monoclinic MgVAsO$_{6}$ in Cm; HSE06 (remark: doubtful: it includes the strain energy of another functional's geometry); MgV$_{2}$O$_{6}$–MgAs$_{2}$O$_{6}$ mixing energy (C2/m endmembers as reference) -21.32 meV/atom